{"compound": "Ru", "space_group": "P6₃/mmc", "system": "suspended (112̄0)-oriented film, 0.68 nm in thickness,, 5 atomic planes, ordered array of 5 N adatoms per nm² on the upper surface", "method": "r2SCAN meta-GGA", "remark": "magnetic here, unlike the bulk, perhaps spuriously", "adsorption height of N relative to the highest film atom [angstrom]": 0.39, "d_min(N_ads–Ru) [angstrom]": 1.95}